DFT-r2SCAN run on Cu substituting for Ru at the Σ5 (210)[001] symmetric tilt grain boundary in CsCl-type RuAl, most stable site, one solute atom per 1.19 nm² finished: shortest Cu-Al distance from the solute = 2.35 Å, shortest Cu-Ru distance from the solute = 2.56 Å, Bader charge of the Cu solute = -0.20 e, Voronoi volume of the Cu solute = 14.9 Å³